First-principles data

Cs3RuF6 (space group C2/m)
functional: r2SCAN
avg. Bader vol. (Cs): 35.4 Å³
avg. Bader vol. (Ru): 12.2 Å³
avg. Bader vol. (F): 16.1 Å³

Sr2Rh3CuBi4 (space group P-4m2)
functional: r²SCAN+rVV10
avg. Bader vol. (Sr): 19.9 Å³
avg. Bader vol. (Rh): 23.7 Å³
avg. Bader vol. (Cu): 17.6 Å³
avg. Bader vol. (Bi): 27.7 Å³

Hf2MnRh (space group Fm-3m)
functional: r2SCAN
avg. Bader vol. (Hf): 13.5 Å³
avg. Bader vol. (Mn): 16.4 Å³
avg. Bader vol. (Rh): 22.0 Å³

KBaUBr6 (space group P-31c)
functional: r²SCAN+U
avg. Bader vol. (K): 23.6 Å³
avg. Bader vol. (Ba): 29.2 Å³
avg. Bader vol. (U): 22.9 Å³
avg. Bader vol. (Br): 46.5 Å³

V11Cr (space group Cmmm)
functional: r2SCAN
avg. Bader vol. (V): 13.1 Å³
avg. Bader vol. (Cr): 15.0 Å³

PaRuPt2 (space group P4/mmm)
functional: r2SCAN
avg. Bader vol. (Pa): 16.8 Å³
avg. Bader vol. (Ru): 15.8 Å³
avg. Bader vol. (Pt): 18.0 Å³

Ca2Rh2CuSi3 (space group Amm2)
functional: r2SCAN
avg. Bader vol. (Ca): 13.2 Å³
avg. Bader vol. (Rh): 20.2 Å³
avg. Bader vol. (Cu): 19.8 Å³
avg. Bader vol. (Si): 18.1 Å³

Ta2SnB (space group P63/mmc)
functional: r2SCAN
avg. Bader vol. (Ta): 14.5 Å³
avg. Bader vol. (Sn): 23.5 Å³
avg. Bader vol. (B): 12.1 Å³

Pd2TaAl (space group P4/mmm)
functional: r2SCAN
avg. Bader vol. (Pd): 19.5 Å³
avg. Bader vol. (Ta): 15.2 Å³
avg. Bader vol. (Al): 6.0 Å³

WNi2Ir2 (space group C2/m)
functional: r2SCAN
avg. Bader vol. (W): 12.7 Å³
avg. Bader vol. (Ni): 10.4 Å³
avg. Bader vol. (Ir): 16.0 Å³

Zr2Al (space group Cmcm)
functional: r2SCAN
avg. Bader vol. (Zr): 19.4 Å³
avg. Bader vol. (Al): 23.2 Å³

Zr8O3N (space group C2/m)
functional: r2SCAN
avg. Bader vol. (Zr): 18.0 Å³
avg. Bader vol. (O): 11.1 Å³
avg. Bader vol. (N): 12.4 Å³

Ti3VC2Sb2 (space group P3m1)
functional: r2SCAN
avg. Bader vol. (Ti): 9.6 Å³
avg. Bader vol. (V): 9.6 Å³
avg. Bader vol. (C): 13.6 Å³
avg. Bader vol. (Sb): 25.4 Å³

ScTi3Zn4 (space group P4/mmm)
functional: r2SCAN
avg. Bader vol. (Sc): 11.4 Å³
avg. Bader vol. (Ti): 12.8 Å³
avg. Bader vol. (Zn): 19.9 Å³

C20H28N2O4 (space group P-1)
functional: r²SCAN+rVV10
avg. Bader vol. (C): 9.9 Å³
avg. Bader vol. (H): 5.4 Å³
avg. Bader vol. (O): 16.6 Å³
avg. Bader vol. (N): 13.3 Å³

Cu8Au4In (space group Pmm2)
functional: r2SCAN
avg. Bader vol. (Cu): 12.1 Å³
avg. Bader vol. (Au): 18.7 Å³
avg. Bader vol. (In): 20.3 Å³

BaInGe2Se6 (space group C2/c)
functional: r²SCAN+rVV10
avg. Bader vol. (Ba): 27.4 Å³
avg. Bader vol. (In): 19.3 Å³
avg. Bader vol. (Ge): 17.0 Å³
avg. Bader vol. (Se): 33.4 Å³

KCrGeS3 (space group P21/m)
functional: r2SCAN
avg. Bader vol. (K): 21.8 Å³
avg. Bader vol. (Cr): 9.9 Å³
avg. Bader vol. (Ge): 17.4 Å³
avg. Bader vol. (S): 28.3 Å³

Y2IrPd3Ga4 (space group P-4m2)
functional: r2SCAN
avg. Bader vol. (Y): 15.9 Å³
avg. Bader vol. (Ir): 23.1 Å³
avg. Bader vol. (Pd): 21.8 Å³
avg. Bader vol. (Ga): 15.3 Å³

Nb5GaSn2 (space group I4/mcm)
functional: r2SCAN
avg. Bader vol. (Nb): 17.0 Å³
avg. Bader vol. (Ga): 16.7 Å³
avg. Bader vol. (Sn): 22.6 Å³

TiTa2Ru3 (space group P4/mmm)
functional: r2SCAN
avg. Bader vol. (Ti): 9.1 Å³
avg. Bader vol. (Ta): 13.5 Å³
avg. Bader vol. (Ru): 18.5 Å³

Eu2VSbO7 (space group Ima2)
functional: r2SCAN
avg. Bader vol. (Eu): 15.5 Å³
avg. Bader vol. (V): 7.4 Å³
avg. Bader vol. (Sb): 9.0 Å³
avg. Bader vol. (O): 13.1 Å³

Mg5RhAu6 (space group Immm)
functional: r2SCAN
avg. Bader vol. (Mg): 5.5 Å³
avg. Bader vol. (Rh): 18.4 Å³
avg. Bader vol. (Au): 26.3 Å³

NaAlH3BP2O10 (space group C2/c)
functional: r2SCAN
avg. Bader vol. (Na): 8.5 Å³
avg. Bader vol. (Al): 3.2 Å³
avg. Bader vol. (H): 1.6 Å³
avg. Bader vol. (B): 1.1 Å³
avg. Bader vol. (P): 2.7 Å³
avg. Bader vol. (O): 14.3 Å³

Ba3Pt4Sb4 (space group Immm)
functional: r²SCAN+rVV10
avg. Bader vol. (Ba): 26.5 Å³
avg. Bader vol. (Pt): 27.9 Å³
avg. Bader vol. (Sb): 26.4 Å³

Pb(PF6)Br (space group P1)
functional: r2SCAN
avg. Bader vol. (Pb): 25.1 Å³
avg. Bader vol. (P): 2.2 Å³
avg. Bader vol. (Br): 38.6 Å³
avg. Bader vol. (F): 14.2 Å³

Sr5Zn4Al (space group P4/mmm)
functional: r2SCAN
avg. Bader vol. (Sr): 22.0 Å³
avg. Bader vol. (Zn): 36.5 Å³
avg. Bader vol. (Al): 40.5 Å³

CaZr2Pt2 (space group I4/mmm)
functional: r2SCAN
avg. Bader vol. (Ca): 15.3 Å³
avg. Bader vol. (Zr): 16.2 Å³
avg. Bader vol. (Pt): 33.8 Å³

La2Ag3Ga (space group Pmm2)
functional: r2SCAN
avg. Bader vol. (La): 23.4 Å³
avg. Bader vol. (Ag): 25.2 Å³
avg. Bader vol. (Ga): 23.4 Å³

Ag6Ga2Al (space group P-1)
functional: r2SCAN
avg. Bader vol. (Ag): 17.9 Å³
avg. Bader vol. (Ga): 16.0 Å³
avg. Bader vol. (Al): 11.6 Å³

Tl2Sn(PO4)2 (space group P-3)
functional: r2SCAN
avg. Bader vol. (Tl): 31.3 Å³
avg. Bader vol. (Sn): 9.5 Å³
avg. Bader vol. (P): 2.8 Å³
avg. Bader vol. (O): 15.3 Å³

Hf3VIn2C2 (space group P3m1)
functional: r2SCAN
avg. Bader vol. (Hf): 14.0 Å³
avg. Bader vol. (V): 11.0 Å³
avg. Bader vol. (In): 26.5 Å³
avg. Bader vol. (C): 13.6 Å³